DFT results

[DFT (r2SCAN)] TcSn16Zr6CeO48 (space group C2/m, No. 12): G = 96 GPa, E = 249 GPa
[r²SCAN+rVV10] GaHg2KS4 (space group I222, No. 23): G = 14 GPa, E = 37 GPa